Calculated properties

DFT (PBEsol) run on ordered Mg0.2Zn0.8Se0.4Te0.6 (R3m) finished: V/N = 26.6 Å3/atom